Calculated properties

Ni on Se's site in free-standing monolayer 1T-PtSe2 by HSE06 -> preferred charge state when the Fermi level lies at the middle of the band gap 0.00 e, highest accessible stable charge state q 1 e, minimum stable charge state -1 e
diamond cubic Si [Fd-3m], vacancy of Si next to interstitial H, charge 0, Cs symmetry by RPBE at r2SCAN's lattice -> bond length r(H–Si) at the defect centre (64-site cell, one-point Brillouin-zone sampling) 1.503 Å